Computed values

Q: What does r2SCAN+rVV10 give for Cs3La3PuTe8 (R-3m)?
A: The net magnetic moment is 0.00 μB/atom.

Q: What does r2SCAN give for CrRu2Ir (P4/mmm, no. 123)?
A: The net magnetic moment is 0.19 μB/atom.